We ran r2SCAN-D4/SMD//B3LYP-D4 with 12 explicit outer waters on the aqueous equilibrium [Ce(H2O)8]³⁺ + Br⁻ ⇌ [CeBr(H2O)8]²⁺ (remark: the same calculation in ωB97M-V/SMD missed its lab check; the method's mean absolute error on like measurements is 1.9 log units; Ce's f orbital was held fixed, which can move it by several kJ/mol) and found that its log10 of the binding constant at 25 °C is -3.7.
When the O vacancy in MgO (charge state +2, free-carrier scattering neglected, defect concentration 1 × 10²⁰ cm⁻³) is calculated with PBEsol (partly with r2SCAN force constants) + T-matrix and Boltzmann transport (remark: the same calculation in r2SCAN missed its lab check on dopants that give free carriers; the defect's scattering is probably a little low; a lower structure may have been missed; this charge state may not be the stable one), the mean phonon-defect scattering rate (2 THz) is 1.6 ns⁻¹, the mean phonon-defect scattering rate (3 THz) is 7.4 ns⁻¹, the mean phonon-defect scattering rate (4 THz) is 17 ns⁻¹, the mean phonon-defect scattering rate (6 THz) is 58 ns⁻¹, the mean phonon-defect scattering rate (8 THz) is 150 ns⁻¹ and the mean phonon-defect scattering rate (12 THz) is 170 ns⁻¹.
We ran PBEsol on HSE06 geometries on a substitutional titanium impurity at the zirconium site ($\mathrm{Ti_{Zr}}$) in monoclinic ZrO$_{2}$ (charge +1, spin 1/2, about C1 symmetry, nucleus: O with 3 Zr at 2.04 to 2.17 Å, 2.77 Å from the atom with the most spin) (remark: a lower, rearranged state exists) and found that its isotropic ¹⁷O hyperfine coupling a is -4.46 MHz, its axial ¹⁷O hyperfine coupling b (A∥ = a + 2b) is -9.13 MHz, its quadrupole coupling eQVzz/h of ¹⁷O is 1.01 MHz and its net spin on the atom (in its Voronoi cell) is 0.058 electrons.
When the reaction Al(CH3)* → Al* + CH3* on Rh(211) is calculated with optB88-vdW//rev-vdW-DF2 (remark: this method puts whole depositions too far uphill), the reaction energy (each species adsorbed separately) is -0.02 eV.